Calculated properties

* CaV2O5 [#59], Ce_V, 1 in every 8 substituted: DFT-HSE06 calculated E_gap (HOMO-LUMO) 2.823 eV, net spin magnetisation per cell 1 μB, largest local magnetic moment (spin contribution) 0.710 μB
* Ga4Al2P3As3 [#115]: PET-MAD-S 1.6+D3(BJ) (machine-learned potential) bulk modulus B 74 GPa
* HfPd2Cu [P4/mmm]: MS-B86bl density of states N(E) averaged over approximately E_F ± 0.4 eV 0.305 states/eV per atom
* Rb2AgNiF6 [#225]: DFT-r2SCAN density of states N(E) averaged over approximately E_F ± 0.2 eV 0.155 states/eV per atom, spin polarisation in the vicinity of the Fermi level 99.99 %, largest local magnetic moment (spin contribution) 1.349 μB